IrCoAl2 in Fm-3m, cubic by r2SCAN meta-GGA -> density 10.16 g/cm³, mean distance to the nearest neighbour 2.530 Å, lattice constant a 5.843 Å, mean distance from the Co site to its 8 nearest neighbours 2.530 Å
Hf2TiCoV4Ge4 in Amm2 by r2SCAN meta-GGA -> density 8.534 g/cm³, mean distance to the nearest neighbour 2.586 Å, lattice constant a 5.150 Å, lattice constant b 5.152 Å, lattice constant c 14.05 Å, mean distance from Ti to its 5 nearest neighbours 2.657 Å